DFT results

Calculations on Si substituting for Al at the coincidence interface of NiAl(110) with Ta-terminated WC-type TaN(0001) (one solute atom per 1.51 nm², matched at 13:20 surface cells, rotated by 16.1°, TaN strained by 1.5% and -0.6%) with r²SCAN (remark: not checked against measurements; an idealized interface, with no sites tried inside the TaN; the host has moments that may be an artifact; the conductor would break within itself first) yield a ΔE_seg (substitutional site in bulk NiAl → TaN fracture surface, < 0 if bound) of 1.53 eV.
With r²SCAN, we obtain for S replacing Al at the coincidence interface between NiAl(110) and Ru(0001) (one solute atom per 0.93 nm², matched at 8:15 surface cells, rotated by 30°, Ru strained by -0.2% and -2.2%) (remark: not checked against measurements; an idealized interface, with no sites tried inside the Ru; the conductor would break within itself first) a free-surface segregation energy from a substitutional site in bulk NiAl (negative if bound) (solute on the Ru fracture surface) of -2.75 eV.
Calculations on S substituting for Ni at the metastable form of the coincidence interface of NiAl(110) with N-terminated wurtzite AlN(000-1) (one solute atom per 0.93 nm², matched at 8:11 surface cells, rotated by 12.4°, AlN strained by 3.7% and -2.7%) with r²SCAN (remark: not checked against measurements; an idealized interface, with no sites tried inside the AlN; the clean interface may be only metastable; a lower, rearranged form isn't counted; the conductor would break within itself first; the fracture surfaces are metastable; includes a transfer of charge that parted faces wouldn't have) yield a ΔE_seg (substitutional site in bulk NiAl → AlN fracture surface, < 0 if bound) of -4.35 eV.
With r²SCAN, we obtain for Cl substituting for Al at the coincidence interface of NiAl(110) with bcc Ta(110) (one solute atom per 0.70 nm², matched at 2:3 surface cells, rotated by 0°, Ta strained by 0.1% and 0.1%) (remark: not checked against measurements; an idealized interface, with no sites tried inside the Ta; the conductor would break within itself first) a free-surface segregation energy from a substitutional site in bulk NiAl (negative if bound) (solute on the Ta fracture surface) of -5.14 eV.